compound; symmetry; case; functional; remark; result
WSSe; R3m; 2D slab, 3 layers; LDA; doubtful; electron affinity χ 3.62 eV
WMo2SnTe8; Pm; -; PBE+D3(BJ); -; average layer spacing d_avg 13.72 Å
Co2B; I4/mcm; (101) surface, 7.9 Å film; LDA; -; "average DOS within approximately ±0.2 eV of the Fermi level 1.256 states/eV per atom; degree of spin polarisation around EF -58.10 %; maximum spin magnetic moment on a single atom 1.077 Bohr magnetons"
SnGe4STe4; Cm; -; PBEsol; -; "calculated maximum bandgap in the neighbourhood of the Fermi energy 0.510 eV; calculated HOMO-LUMO gap 0.510 eV"
(100) HfZrTi2N2 surface; Cmmm; 10.4 Å film; optB88-vdW; -; calculated energy band gap 0.00 eV
Cs2Sn4Cl5Br5; Cm; -; PBE; -; volume per atom 35.9 Å3/atom
MnFePtNi5; P4/mmm; lithium atom occupying a nickel lattice site (LiNi) (next to 4 Mn and 8 Ni), 5% Li; PBEsol; -; "cell parameter a 3.598 Å; unit-cell edge length c 7.073 Å; ⟨dNN⟩ (dopant site, 12-fold coordination) 2.525 Å; atomic volume change ΔΩ/Ω0 0.217 %"
WTaSTe3; Pm; -; PBE; doubtful: it relaxed to a cell whose proportions differ from the given one's by over 8%; average DOS within approximately ±0.4 eV of the Fermi level 0.399 states/eV per atom